Calculated properties

r2SCAN+rVV10 with HSE06 band edges gives the PbI2/MoO3 vdW heterojunction (remark: unreliable, as it has next to no gap; this method failed a lab check: barrier for holes) a hole barrier from MoO3 into PbI2 of -2.388 eV.